DFT results

[scalar-relativistic LDA] isolated C⁰–Si⁰ atom pair, lowest electronic state found, classical scattering by the repulsive part of the potential, by centre-of-mass energy (remark: not checked against measurements): transport cross-section σtr at E = 100 eV = 1.77 Å², transport cross-section σtr at E = 300 eV = 0.888 Å², transport cross-section σtr at E = 1000 eV = 0.372 Å², transport cross-section σtr at E = 3000 eV = 0.135 Å²
[ωB97M-V//ωB97X-D3(BJ)] entrance-channel complex of the gas-phase Al(CH3)3 + H → Al(CH2)(CH3)2 + H2 abstraction, doublet (remark: not checked against measurements): H(298 K) − ΣH(free reactants, 298 K) = -30.9 kJ/mol